{"compound": "monoclinic AlNi5Pt6(100)", "space_group": "C2/m, no. 12", "system": "6.5 Å film", "method": "PBEsol+SOC", "net magnetization [μ_B/atom]": 0.35}
{"compound": "tetragonal Ni4Pd3Co(100)", "space_group": "I4/mmm, no. 139", "system": "9.2 Å film", "method": "DFT (PBEsol)", "net magnetization [μ_B/atom]": 0.75}
{"compound": "rhombohedral Cu5NiPt2", "space_group": "R3m, no. 160", "method": "DFT (r2SCAN)", "net magnetization [μ_B/atom]": 0.12}
{"compound": "orthorhombic Ti2NiO5(001)", "space_group": "Cmcm, no. 63", "system": "14.8 Å film", "method": "LDA+U", "net magnetization [μ_B/atom]": 0.25}
{"compound": "tetragonal NiPd2Pt2Fe5(110)", "space_group": "P4mm, no. 99", "system": "5.6 Å film", "method": "DFT (PBEsol)", "net magnetization [μ_B/atom]": 1.71}
{"compound": "trigonal Ag3Co4Ir(11-20)", "space_group": "P3m1, no. 156", "system": "4.0 Å film", "method": "DFT (PBEsol)", "net magnetization [μ_B/atom]": 0.97}
{"compound": "triclinic Ag3Co4Ru", "space_group": "P1, no. 1", "method": "DFT (r2SCAN)", "remark": "doubtful: it relaxed to a cell whose proportions differ from the given one's by over 8%", "net magnetization [μ_B/atom]": 1.20}
{"compound": "LuFe4Ge2", "space_group": "P42/mnm", "system": "(100) surface, 7.0 Å film", "method": "HSE12", "net magnetization [μ_B/atom]": 1.65}
{"compound": "rhombohedral Ni3Pd(11-20)", "space_group": "R-3m, no. 166", "system": "6.4 Å film", "method": "DFT (LDA)", "net magnetization [μ_B/atom]": 0.61}
{"compound": "hexagonal Cu3Ni2Pt(11-20)", "space_group": "P-6m2, no. 187", "system": "6.4 Å film", "method": "HISS", "net magnetization [μ_B/atom]": 0.38}
{"compound": "tetragonal AlMn(101)", "space_group": "I41/amd, no. 141", "system": "9.9 Å film", "method": "DFT (r2SCAN)", "net magnetization [μ_B/atom]": 1.57}
{"compound": "triclinic HgMnK2Cl6(110)", "space_group": "P-1, no. 2", "system": "14.4 Å film", "method": "r2SCAN+rVV10", "remark": "not the ground state", "net magnetization [μ_B/atom]": 0.50}
{"compound": "cubic GaZnMn2(110)", "space_group": "Fm-3m, no. 225", "system": "6.2 Å film", "method": "hybrid DFT (HSE06)", "net magnetization [μ_B/atom]": 2.13}
{"compound": "TaGeSb", "system": "(100) film, about 7 Å thick (on the ordered crystal's own axes), with V for the outermost Ta", "method": "DFT (LDA)", "net magnetization [μ_B/atom]": 0.23}
{"compound": "tetragonal Ga3NbTi4", "space_group": "I4/mcm, no. 140", "method": "r2SCAN+D3(BJ)-ATM", "net magnetization [μ_B/atom]": 0.32}
{"compound": "tetragonal Cu5Co2", "space_group": "I4/mmm, no. 139", "method": "r2SCAN+rVV10", "net magnetization [μ_B/atom]": 0.52}
{"compound": "hexagonal Fe6SiGe2(10-10)", "space_group": "P-62m, no. 189", "system": "22.3 Å film", "method": "BEEF-vdW", "net magnetization [μ_B/atom]": 1.38}
{"compound": "FeCo4", "space_group": "P-3m1", "system": "(10-11) surface, 8.5 Å film", "method": "DFT (PBEsol)", "net magnetization [μ_B/atom]": 1.85}
{"compound": "MgFeRhPt", "space_group": "F-43m", "method": "DFT (r2SCAN)", "net magnetization [μ_B/atom]": 1.09}
{"compound": "tetragonal CoFe4Zr5(110)", "space_group": "P4/mmm, no. 123", "system": "8.9 Å film", "method": "DFT (r2SCAN)", "net magnetization [μ_B/atom]": 0.47}
{"compound": "tetragonal FePrSi", "space_group": "P4/nmm, no. 129", "method": "PBEsol+SOC", "net magnetization [μ_B/atom]": 0.62}
{"compound": "FrCrSe2", "space_group": "R-3m", "system": "(11-20) surface, 7.7 Å film", "method": "DFT (PBEsol)", "net magnetization [μ_B/atom]": 0.75}
{"compound": "tetragonal SnNi3Pt4(100)", "space_group": "I4/mmm, no. 139", "system": "9.7 Å film", "method": "DFT (r2SCAN)", "net magnetization [μ_B/atom]": 0.42}
{"compound": "orthorhombic GaMnMg2N4", "space_group": "Pmn21, no. 31", "method": "hybrid DFT (HSE06)", "net magnetization [μ_B/atom]": 0.25}